First-principles data

Sc$_{4}$In$_{3}$N$_{7}$ (Imm2), neutral indium-on-scandium antisite (site 2 of 4), 28-atom cell, from the pure elements | r²SCAN | formation energy 4.32 eV